Q: What does PBEsol give for Ba4Mg4Ag4AlGa3 in R3m?
A: The average DOS within approximately ±0.4 eV of the Fermi level is 0.639 states/eV per atom and the mixing enthalpy with respect to R3m BaMgAgGa and R3m BaMgAgAl is 0.161 meV per atom.

Q: What does HSE12 give for the (001) surface of VSnS4 in P21/c (9.3 Å film)?
A: The calculated Eg is 0.0 eV.

Task: estimate the SevenNet-0 (machine-learned potential) result for Mg4IrNiIn2 in P-6m2.
Answer: G_Hill 26.02 GPa, VRH Young's modulus 70.95 GPa, elastic stiffness constant C11 118.1 GPa, elastic stiffness constant C12 83.96 GPa, elastic stiffness constant C13 55.68 GPa and elastic stiffness constant C33 152.4 GPa

Task: estimate the mBEEF result for YScAu2Ga2 in P-3m1.
Answer: average DOS within approximately ±0.2 eV of the Fermi level 0.339 states/eV per atom

Task: estimate the r²SCAN result for the (10-10) face of TiAl2 in P63/mmc (13.2 Å film).
Answer: average DOS within approximately ±0.2 eV of the Fermi level 0.539 states/eV per atom

Q: What does vdW-DF-cx give for the (100) surface of Au8Zn2Sn in C2/m (14.1 Å film)?
A: The average DOS within approximately ±0.2 eV of the Fermi level is 0.277 states/eV per atom.

Task: estimate the rVV10 result for the (11-20) face of wurtzite GaP in P63mc (7.7 Å film).
Answer: ionization energy 5.7 eV
In experiments on GaP (F-43m), the ionisation energy is 6 eV (approximate).

Task: estimate the r²SCAN result for FeOsIn6 in Pmn21.
Answer: mean interatomic distance between iron and its 9 nearest neighbouring atoms 2.715 angstrom